DFT (r2SCAN) gives SrAu2Sn in Pnma a resistivity times mean free path along worst axis of 36.8 ×10⁻¹⁶ Ω m².

DFT (r2SCAN) predicts that PtRh₅Se₈ in #216 has a mean Bader basin volume (Pt) of 24.4 Å³, a mean Bader basin volume (Rh) of 16.5 Å³ and a mean Bader basin volume (Se) of 21.2 Å³.

DFT (r2SCAN) gives Y₂TiRh₂ in #15 a states at the Fermi level of 0.81 per eV per atom.

DFT (r2SCAN) predicts that MnCoIrGa in #216 has a nearest neighbours (Co–Ga) of 2.57 Å, a nearest neighbours (Mn–Co) of 2.57 Å and a nearest neighbours (Mn–Ir) of 2.57 Å.

r2SCAN+rVV10 shifted to the HSE06 gap gives Rb₂TiI₂Cl₄ in #139 a refractive index at 589 nm (across c) of 2.18 and a refractive index at 589 nm (along c) of 2.41.

DFT (r2SCAN) gives Ag5Zn7 in C2/m an interband ε2 (3 eV) of 9.5 and an interband ε2 (5 eV) of 3.0.

r2SCAN+U gives Na₄NpO₅ in #87 a mean Bader charge (Na) of 0.87 e, a mean Bader charge (Np) of 2.73 e and a mean Bader charge (O) of -1.24 e.

DFT (r2SCAN) gives CsYO₂ in #194 an electron effective mass of 0.48 m_e.

r2SCAN+rVV10 predicts that PtIrI₆Br in #149 has a nearest neighbours (Ir–I) of 2.67 Å, a nearest neighbours (Pt–I) of 2.69 Å and a nearest neighbours (I–Br) of 3.48 Å.

DFT (r2SCAN) predicts that Ag5SF4 in I4/m has a wavelength (dip in reflectance) of 730 nm and a reflectance (dip in reflectance) of 9 %.

DFT (r2SCAN) predicts that LaY₃P₄ in #65 has a resistivity times mean free path along worst axis of 190 ×10⁻¹⁶ Ω m².

r2SCAN+rVV10 predicts that NaEu(C₂O₄)(SO₃)·3H₂O in #2 has an electrons per atom (filled shells, C 2p) of 1.9, a band centre from the valence band top (filled shells, C 2p) of -6.90 eV, an electrons per atom (filled shells, S 3p) of 2.1, a band centre from the valence band top (filled shells, S 3p) of -5.01 eV, an electrons per atom (filled shells, O 2p) of 4.8 and a band centre from the valence band top (filled shells, O 2p) of -3.76 eV.